* Cu2ZnSiTe2Se2 (C2): r2SCAN+rVV10 mean atomic volume 23 Å^3/atom